DFT results

LAK on r2SCAN geometries predicts that P63mc GaN containing 2.7×10²¹ cm⁻³ of Si_Ga substitutional defects (6.25% of Ga sites) (periodic array of neutral dopants, at the undoped r2SCAN lattice, no spin-orbit coupling) (remark: not checked against measurements) has a band velocity renormalization v/v_undoped at the Fermi surface (corrected for Brillouin-zone folding) of 0.97, a Fermi-surface spectral weight of the unfolded band of 91 %, a site-projected band weight on Si (Fermi surface) of 2.7 % and a projected weight of the undoped band on the atom to be replaced, at the Fermi surface of 2.3 %.
HSE06 ΔSCF on r2SCAN+rVV10 geometries gives a surface Si atom (bonded to 3 Si, and to Cl of the adsorbate; 0.6 Å below the adsorbate-free surface's top heavy atom; one of 2 alike) beside intact adsorbed HfCl4 on Si(100)-p(2×2) (clean, buckled dimers) (coverage 0.85 per nm²) (remark: its lab check passed, but had no case like this; at best metastable, as a reacted form is lower) a Si 2p3/2 core-electron binding energy (CEBE) from the adsorbate-free substrate's vacuum level on a scale anchored to one measured line of 105.13 eV and a ΔBE(Si 2p3/2) vs. the substrate peak of 0.84 eV.
DFT-PBEsol gives Ca and Zr co-doped wurtzite AlN (16.7% and 16.7% of cation sites, respectively) ((0001) film at -3% biaxial strain, one quasi-random Al32Ca8Zr8N48 cell, single domain) (remark: not checked against measurements) an elastic modulus C11 of 264 GPa, an elastic modulus C12 of 137 GPa, an elastic modulus C13 of 122 GPa, an elastic modulus C33 of 266 GPa and an elastic modulus C44 of 54 GPa.
HSE06 ΔSCF on r2SCAN+rVV10 geometries gives an N atom (bonded to 2 C and Hf; one of 2 alike) of intact adsorbed Hf(NEtMe)4 on bare (-111) surface of monoclinic ZrO2 (coverage 0.75 per nm²) (remark: its lab check passed, but had no case like this) a N 1s core-electron binding energy (CEBE) from the adsorbate-free substrate's vacuum level on a scale anchored to one measured line of 402.11 eV.
hybrid DFT (HSE06) gives the point defect Mn_Si in 4H-silicon carbide (space group P6_3mc) (4H polytype, charge -1, spin 2, on the quasi-cubic site of Si, about Cs symmetry, nucleus: C with 3 Si at 1.83 to 1.87 Å and 1 Mn at 2.01 Å, 2.01 Å from the atom with the most spin) an isotropic ¹³C hyperfine coupling constant of -10.5 MHz, a dipolar part of the ¹³C hyperfine interaction, (A∥ − A_iso)/2 of -1.49 MHz, a net spin within the atom's Voronoi cell of -0.042 electrons, a s-orbital spin population in the atom's PAW sphere of -0.007 electrons and a p-projected spin magnetization within the atom's PAW sphere of -0.045 electrons.
DFT (r2SCAN) gives Cu at the Σ5 (001) twist boundary in face-centred cubic Ir (one solute atom per 0.74 nm²) (remark: not checked against measurements) an energy change on moving the solute from a substitutional site in bulk Ir to its most stable site on either fracture surface of -0.76 eV.
r2SCAN on r2SCAN+rVV10 geometries predicts that a C atom (bonded to 4 F) of intact adsorbed CF4 on bare (-111) surface of monoclinic HfO2 (coverage 0.76 per nm²) (remark: less sure, as electrons probably drifted into a level that the hole pulls down) has a C Bader charge (core-hole state, incl. hole charge) of 1.54 e and a ΔN_Bader of the adsorbate (core-hole state minus ground state, overestimates charge transfer) of 0.11.
RPBE//rev-vdW-DF2 predicts that the surface step CH3CH2OH* + I* → CH3CH2O* + HI* on the (110) face of molybdenum (remark: not checked against measurements) has an energy change of the surface reaction, each species adsorbed on its own of 0.96 eV.
transition-state theory on r2SCAN+rVV10 gives the reaction Ru(tmm)(CO)3 → Ru(tmm)(CO)2* + CO* (Ru(tmm)(CO)3 = tricarbonyl(trimethylenemethane)ruthenium) at a full inhibitor layer of hexanethiol (bound by HexSH → C6H13S* + ½ H2; 5.7 per nm²) on bare Ru(0001) (1.57 nm² cell, gas at 10 Pa) (remark: not checked against measurements; a higher saddle may lie on the way; a spectator ligand has slipped on or left its metal; the inhibitors move aside, over an unknown barrier; the product can fall back, so it assumes a further step that takes 1 s; with estimated vibrations) a log10 of the net rate per site in s⁻¹ at 150 °C, ignoring competing reactions of -25.6, a log10 of the net rate per site in s⁻¹ at 250 °C, ignoring competing reactions of -23.5 and a log10 of the net rate per site in s⁻¹ at 350 °C, ignoring competing reactions of -22.0.
scalar-relativistic PBE0 predicts that an isolated neutral N–Ti atom pair (lowest electronic state found, relative to the separate atoms) (remark: not checked against measurements) has an interaction energy at a separation of 0.1 Å of 11200.6 eV, an interaction energy at a separation of 0.125 Å of 7847.9 eV, an interaction energy at a separation of 0.15 Å of 5767.2 eV, an interaction energy at a separation of 0.2 Å of 3366.6 eV, an interaction energy at a separation of 0.25 Å of 2099.9 eV and an interaction energy at a separation of 0.3 Å of 1385.7 eV.
ωB97M-V//ωB97X-D3(BJ) predicts that the gas-phase dissociation GeMeBr2⁺ → GeMeBr + Br⁺ (remark: not checked against measurements) has an energy change on dissociation at 0 K of 6.17 eV.
PBE0-D3(BJ)//ωB97X-D3(BJ) predicts that the gas-phase dissociative ionization e⁻ + WOBr3 → WOBr2 + Br⁺ + 2 e⁻ (remark: not checked against measurements; a ground state's spin is unsure) has a thermodynamic threshold energy at 0 K of 14.96 eV.
ωB97M-V/SMD//B3LYP-D4 predicts that the Si-N hydrolysis step in acidic wet etching of SiCN (modeled by the Si(CH2SiH3)(OH)2-NHSiH3 cluster) with aqueous H3O⁺ (3 further explicit waters, etchant at 1 mol/L, associative path) (remark: this method missed its lab check; the change with temperature is unreliable; ωB97M-V's Si-N barriers are far below those from measured etch rates) has a Gibbs energy of activation at 80 °C taken as the largest increase from the reactants or any preceding minimum of 57.1 kJ/mol, a log10 of the per-bond transition state theory rate in s⁻¹ at 80 °C in 1 M etchant of 4.4, a Gibbs energy of activation at 160 °C taken as the largest increase from the reactants or any preceding minimum of 74.8 kJ/mol and a log10 of the per-bond transition state theory rate in s⁻¹ at 160 °C in 1 M etchant of 3.9.
HSE06 on r2SCAN geometries gives an O atom (bonded to 2 In and 2 Zn; 3.18 Å from the defect) at interstitial H (charge +1; as a hydroxyl; nearest metals Zn at 2.3 Å, Zn at 2.5 Å, In at 2.6 Å, Zn at 2.9 Å and In at 2.9 Å) in non-crystalline In-Zn oxide of metal composition In:Zn = 1:1 (remark: such values missed their lab check; a learned potential made the glass) an electric quadrupole coupling constant C_Q of the O-17 nucleus of -2.14 MHz.
r2SCAN+rVV10//rev-vdW-DF2 gives an adlayer of TiCp on Si-terminated C54-TiSi2(111) (1.82 nm² cell) (remark: not checked against measurements; a forced packing, past saturation; may be too high, as it was run without spin) a mean formation energy per adsorbate at 4.4 per nm², against Ti(s), CH4(g) and H2(g) of 4.66 eV.
a collision-limit estimate on ωB97M-V//PBE0-D3(BJ) gives the gas-phase reaction As(CF3)3 → As(CF3)2 + CF3 (remark: not checked against measurements) a log₁₀ of the upper-bound high-pressure-limit rate coefficient in s⁻¹ at 200 °C of -8.3, a log₁₀ of the upper-bound high-pressure-limit rate coefficient in s⁻¹ at 300 °C of -3.4 and a log₁₀ of the upper-bound high-pressure-limit rate coefficient in s⁻¹ at 400 °C of 0.1.
CCSD(T)//ωB97X-D3(BJ) gives the gas-phase dissociative ionization e⁻ + Si(NHMe) → Si⁺ + NHMe + 2 e⁻ (remark: not checked against measurements) a thermodynamic threshold energy at 0 K of 12.27 eV.
r2SCAN ΔSCF on r2SCAN+rVV10 geometries gives a surface O atom (bonded to 2 Al; accepting an H bond from O; 2.5 Å below the surface's top heavy atom) of OH-terminated amorphous Al2O3 (7.2 OH nm⁻²) (remark: one small patch, and a learned potential made the glass; the surface is metastable, as it has a lower form) an E_B(O 1s) (E_vac = 0, calibrated to one experimental line) of 535.84 eV, a ΔBE(O 1s) vs. the substrate peak of -0.19 eV, a ΔBE_initial(O 1s) vs. substrate peak of -0.37 eV and a core-hole screening contribution to the O 1s BE shift relative to the substrate signal of 0.18 eV.
DD-PBE0 gives interstitial F in amorphous In-Ga oxide (In:Ga = 1:2) (at a site where it rests at charge -1 as a fluoride ion, with F bonded to In at 2.11 Å, In at 2.13 Å, Fermi level at the conduction band minimum, against ½F2) (remark: a learned potential made the glass; not checked against measurements; one site in one model; includes a lasting rearrangement of the glass) an energy required to form the defect in charge state -1 of -3.60 eV.
HSE06-D3(BJ)//r2SCAN+rVV10 predicts that the etch step (*O)3Si(OH) + HF(g) + HF(g) → (*O)3SiF + HF(g) + H2O(g) (HF replacing OH, with a second HF as the proton's relay) on amorphous SiO2 with 1.4 free OH per nm² (at the Si that starts bonded to O at 1.62, O at 1.63, O at 1.65 and O at 1.66 Å, whose 1.62 Å bond breaks, 1.45 nm² cell) (remark: not checked against measurements; one patch of a glass that a learned potential made; one site of one small amorphous model; the surface is metastable, as it has a lower form) has an energy change on co-adsorbing the two unreacted molecules (negative means bound) of -1.27 eV, an E(separated products) − E(separated reactants) of -0.36 eV, an adsorbed product complex energy with respect to the isolated reactants of -0.83 eV and a ΔE for desorbing both volatile reaction products of 0.47 eV.
r2SCAN + transition-state theory with r2SCAN vibrations gives Zr4Al3 (space group P6/mmm) (0.2 at.% excess Zr) (remark: this method missed its lab check on diffusion in compounds; leaves out a mechanism that could be faster; uses lower magnetic states in which it wasn't relaxed; a lower path may exist) an E_a of the formula-unit net-transport diffusivity (not tracer) at 300 °C, ⊥ c of 2.44 eV, a log10[D_f.u. (cm² s⁻¹)] for net mass transport, not tracer diffusion, at 100 °C, ⊥ c of -38.7, a log10[D_f.u. (cm² s⁻¹)] for net mass transport, not tracer diffusion, at 300 °C, ⊥ c of -27.2, a log10[D_f.u. (cm² s⁻¹)] for net mass transport, not tracer diffusion, at 400 °C, ⊥ c of -24.0, an in-plane (basal) D_0 of the net-transport diffusivity of complete formula units, not tracer of 2e-06 cm²/s and a ΔV* of the net-transport diffusivity of whole formula units (not tracer), in the basal plane of 0.65 atomic volumes.
scalar-relativistic r2SCAN gives an isolated pair of neutral O and Cr atoms (lowest electronic state found, relative to the separate atoms) (remark: not checked against measurements) an interaction energy at a separation of 0.4 Å of 816.4 eV, an interaction energy at a separation of 0.45 Å of 591.4 eV, an interaction energy at a separation of 0.5 Å of 426.2 eV, an interaction energy at a separation of 0.6 Å of 220.1 eV, an interaction energy at a separation of 0.7 Å of 116.3 eV and an interaction energy at a separation of 0.8 Å of 63.40 eV.
r2SCAN with HSE06 band edges gives the point defect Mo_Ga in CuAu-ordered GaAlAs2 (space group P-4m2) (an ordered alloy, in the growth that favours it most, with chemical potentials relative to the elements of -0.36 eV for Mo and -0.65 eV for Ga) (remark: not checked against measurements) a defect formation energy E^f for a mid-gap Fermi level of 2.42 eV.
r2SCAN on HSE06 geometries gives H_i–C_N in aluminum nitride (AlN) (charge +1, spin 1/2, about Cs symmetry, nucleus: N with 4 Al at 1.85 to 1.92 Å, 3.09 Å from the atom with the most spin, mean of 2 alike) a ¹⁴N nuclear quadrupole coupling constant of 0.27 MHz and a net spin within the atom's Voronoi cell of 0.048 electrons.